- BaCaSi (Pnma): G₀W₀@r²SCAN theoretical minimum direct gap minus fundamental gap from G0W0, excluding exciton binding 0.00 eV
- Al2Ca5Si3O14 (P1): r²SCAN total magnetic moment per atom 0.00 μB per atom
- Cd3MgS4 (Pmn21): r²SCAN calculated density 4.11 g/cc, E_compound − E_competing phases 7 meV atom⁻¹
- CaScBi (I4/mmm): r²SCAN surface energy γ of the lowest-energy face in its most stable termination 0.43 J/m², work function of the most stable termination of the lowest-energy surface 2.03 eV
- CrNaF4 (P21/c), ion: F, by: vacancy, directions: 1: r²SCAN+U (on a learned potential's structures, which DFT didn't relax again where its forces were small, with any size correction from that potential's own relaxations) Em(V_F) along the lowest-barrier path 0.633 eV
- Rh8ScLuB8 (P-4m2), (001) facet: r²SCAN (remark: on (001), nearest to Lu and Rh) r2SCAN dissociative adsorption energy of CH4 (adjacent fragments) 0.26 eV
- tetragonal Mn2B, (111) facet: r²SCAN WF 4.39 eV
- SnGaMn6C2 (P4/mmm): r²SCAN calculated density 6.74 g/cc, E_compound − E_competing phases -6 meV atom⁻¹, cohesive energy 4.20 eV atom⁻¹, DOS at the Fermi level 0.43 per eV per atom